First-principles data

K2PdHg2Cl8 (No. 12) | GLLB-SC | hole eff. mass (directional harmonic avg.) 3.044 m₀
SnBr2 (No. 62), +3% uniaxial strain along [001] | DFT-LDA (remark: doubtful) | hole eff. mass (directional harmonic avg.) 0.735 m₀
C14H12O8S4 (No. 2) | DFT-LDA | hole eff. mass (directional harmonic avg.) 2.208 m₀
Mg2SnZnO4 (No. 10), at 16 GPa | SCAN (remark: doubtful: the gap is so narrow that the bands may be inverted) | hole eff. mass (directional harmonic avg.) 0.750 m₀
ordered ZnSe0.25Te0.5S0.25 (No. 8), +1.6% uniaxial strain along [001] | DFT (PBEsol) | hole eff. mass (directional harmonic avg.) 0.242 m₀ | energy difference ΔE with respect to the unstrained lattice 1.278 meV/atom | uniaxial stress (tension positive) 1.137 GPa
Cs3TaO4 (No. 121) | MN15-L | hole eff. mass (directional harmonic avg.) 2.708 m₀
HfSnPt2S8 (P2/m) | r2SCAN+D3(BJ) (remark: doubtful) | hole eff. mass (directional harmonic avg.) 1.122 m₀
MgCl2, two-dimensional crystal, +1% biaxial strain in its plane | HSE06 hybrid DFT (remark: doubtful) | hole eff. mass (directional harmonic avg.) 1.017 m₀
ordered Mg0.25Zn0.75Po (No. 215) | TASK | hole eff. mass (directional harmonic avg.) 0.176 m₀
NaAgI6 (No. 2) | r2SCAN meta-GGA (remark: doubtful) | hole eff. mass (directional harmonic avg.) 0.954 m₀
beta-cristobalite SiO2 (No. 122), +1.2% biaxial strain in the (100) plane | GLLB-SC | hole eff. mass (directional harmonic avg.) 2.723 m₀
t-LaNbO4 | HSE06 hybrid DFT (remark: doubtful) | hole eff. mass (directional harmonic avg.) 2.112 m₀
MgGaBSe2STe (No. 1) | SG4 (remark: doubtful) | hole eff. mass (directional harmonic avg.) 1.050 m₀
CuNCO (No. 8) | r2SCAN+rVV10 (remark: doubtful) | hole eff. mass (directional harmonic avg.) 3.534 m₀
scheelite-type SrWO4, +3% uniaxial strain along [110] | r2SCAN meta-GGA (remark: doubtful) | hole eff. mass (directional harmonic avg.) 2.448 m₀
BaHfAsPO8 (No. 8), +2.4% biaxial strain in the (100) plane | r2SCAN meta-GGA (remark: doubtful) | hole eff. mass (directional harmonic avg.) 2.973 m₀
YGaCl6 (No. 225) | DFT (PBEsol) (remark: doubtful) | hole eff. mass (directional harmonic avg.) 1.522 m₀
AlGaS2Te (Pmm2), +4.5% shear strain between [100] and [001] | r2SCAN+rVV10 | hole eff. mass (directional harmonic avg.) 2.017 m₀
Ge2AlTaO6 (No. 148) | r2SCAN+rVV10 | hole eff. mass (directional harmonic avg.) 0.585 m₀
chalcopyrite AgGaSe2 (No. 122), +0.75% shear strain between [110] and [001] | DFT (PBEsol) (remark: doubtful: the gap is so narrow that the bands may be inverted) | hole eff. mass (directional harmonic avg.) 0.085 m₀
SO3 (No. 14), -2% uniaxial strain along [001] | r2SCAN+D3(BJ) | hole eff. mass (directional harmonic avg.) 3.169 m₀ | energy difference ΔE with respect to the unstrained lattice 0.888 meV/atom | uniaxial stress (tension positive) -0.581 GPa
RbN3 (No. 166) | DFT (PBEsol) (remark: doubtful) | hole eff. mass (directional harmonic avg.) 2.164 m₀
Ac2HfN2S2 (No. 139) | DFT (PBEsol) | hole eff. mass (directional harmonic avg.) 0.341 m₀ | Voigt–Reuss–Hill shear modulus 67.79 GPa | aggregate Young's modulus Y (VRH) 170.4 GPa | stiffness matrix element C11 257.3 GPa | stiffness matrix element C12 102.2 GPa
AsO (No. 15), at 3 GPa | rMS-RPBEl | hole eff. mass (directional harmonic avg.) 0.697 m₀